With PW91, we obtain for hafnium(III) nitride (HfN) in P6_3/mmc (+1% equibiaxial strain in (0001)) (remark: doubtful: it includes the strain energy of another functional's geometry) an elastic strain energy of -3.971 meV per atom. Calculations on SnSi3C2Ge2 in Pmm2 (+3% equibiaxial strain in (001)) with MACE-MPA-0 (machine-learned potential) (remark: doubtful: it relaxed to a cell whose proportions differ from the given one's by over 8%) yield an elastic strain energy of 9.311 meV per atom and a mean in-plane normal stress in the tension-positive convention of 2.912 GPa. With vdW-DF, we obtain for rubidium fluosilicate (Rb2SiF6) in Fm-3m (ε_[111] = +1%, uniaxial) an elastic strain energy of 0.104 meV per atom and a uniaxial stress (tension positive) of 0.184 GPa. With PET-MAD-S 1.6 (machine-learned potential), we obtain for CdSbS2Br in C2/m (ε_[100] = -3%, uniaxial) an elastic strain energy of 3.046 meV per atom and a uniaxial stress (tension positive) of -1.288 GPa. With DFT (PBEsol), we obtain for MgPb2Se2Te in Imm2 (+0.75% equibiaxial strain in (010)) an elastic strain energy of 1.319 meV per atom and a mean in-plane normal stress in the tension-positive convention of 1.026 GPa. With rev-vdW-DF2, we obtain for Sn3PtSe8 in P-3m1 (+1% equibiaxial strain in (0001)) an elastic strain energy of 1.710 meV per atom and a mean in-plane normal stress in the tension-positive convention of 1.109 GPa. With DFT (PBE), we obtain for ordered PbS0.5Se0.5 in R-3m (+2.4% biaxial (10-10) strain at constant perpendicular cell length) an elastic strain energy of 11.59 meV per atom and a mean in-plane normal stress in the tension-positive convention of 2.539 GPa. Calculations on SiO2 in P6222 (+1.5% uniaxial strain along [1-100], other dimensions held) with BKS (force field) yield an elastic strain energy of 2.299 meV per atom and a uniaxial stress (tension positive) of 3.554 GPa. With LAK, we obtain for lead zirconium oxide (PbZrO3) in P4mm (+1.5% equibiaxial strain in (001)) an elastic strain energy of 3.915 meV per atom and a mean in-plane normal stress in the tension-positive convention of 2.903 GPa. With DFT (PBE), we obtain for Y2Sc2Al3N7 in R-3m (+3.6% biaxial strain in the (0001) plane) an elastic strain energy of 37.40 meV per atom and a mean in-plane normal stress in the tension-positive convention of 14.24 GPa. Calculations on CoNiGeSi in P21 (+2% uniaxial strain along [010]) with PET-MAD-S 1.6 (machine-learned potential) yield an elastic strain energy of 2.012 meV per atom and a uniaxial stress (tension positive) of 2.742 GPa. With PET-OMat-S+D3(BJ) (machine-learned potential), we obtain for Sc4InN5 in I4/m (+1% biaxial strain in the (001) plane) an elastic strain energy of 2.899 meV per atom and a mean in-plane normal stress in the tension-positive convention of 3.905 GPa. With WC, we obtain for rhombohedral elemental antimony (+0.75% equibiaxial strain in (0001)) an elastic strain energy of 1.009 meV per atom and a mean in-plane normal stress in the tension-positive convention of 0.719 GPa. Calculations on ordered PtGe0.5Si0.5 in Pmma (-1% equibiaxial strain in (001)) with PET-OMAD-S (machine-learned potential) yield an elastic strain energy of 2.556 meV per atom and a mean in-plane normal stress in the tension-positive convention of -2.728 GPa. With revPBE, we obtain for a 2D sheet of TiSSe (+1.2% in-plane uniaxial strain perpendicular to the shortest lattice vector) an elastic strain energy of 1.044 meV per atom and a 2D uniaxial stress σ (positive in tension) of 0.776 N/m. Calculations on NbMo2ReS8 in Imm2 (+1.5% biaxial (010) strain at constant perpendicular cell length) with PBE+D3(BJ) yield an elastic strain energy of 6.289 meV per atom and a mean in-plane normal stress in the tension-positive convention of 3.990 GPa. Calculations on Ta2NbN3 in R32 (-0.8% equibiaxial strain in (10-10)) with DFT-LDA yield an elastic strain energy of 3.780 meV per atom and a mean in-plane normal stress in the tension-positive convention of -6.902 GPa. With PET-MAD-S 1.6 (machine-learned potential), we obtain for divanadium hydride (V2H) in I4_1/amd (+2% biaxial (100) strain at constant perpendicular cell length) an elastic strain energy of 9.892 meV per atom and a mean in-plane normal stress in the tension-positive convention of 8.186 GPa. With PET-OMat-S (machine-learned potential), we obtain for Hf2Zr4Ni3Pt3Ge6 in P-4m2 (sheared by +2.25% between the [100] and [001] axes) an elastic strain energy of 2.092 meV per atom and a shear stress of 1.630 GPa. Calculations on wurtzite magnesium monoxide in P6_3mc (+0.75% equibiaxial strain in (0001)) with DFT (PBE) yield an elastic strain energy of 0.702 meV per atom and a mean in-plane normal stress in the tension-positive convention of 1.141 GPa. With DFT-LDA, we obtain for a 2D sheet of molybdenum(IV) sulfide (MoS2) (-1.6% in-plane uniaxial strain perpendicular to the shortest lattice vector) an elastic strain energy of 3.574 meV per atom and a 2D uniaxial stress σ (positive in tension) of -2.454 N/m. With PBE+D3(BJ), we obtain for GaAlAs2 in P3m1 (-2.4% biaxial strain in the (0001) plane, other dimensions held) an elastic strain energy of 15.71 meV per atom and a mean in-plane normal stress in the tension-positive convention of -4.742 GPa. With DFT (PBE), we obtain for HfZrO4 in I41/a (+1% biaxial strain in the (001) plane) an elastic strain energy of 3.583 meV per atom and a mean in-plane normal stress in the tension-positive convention of 5.228 GPa. With DFT (PBEsol), we obtain for Cu3AsS4 in Pmn21 (+1.5% biaxial strain in the (001) plane) an elastic strain energy of 3.895 meV per atom and a mean in-plane normal stress in the tension-positive convention of 2.402 GPa.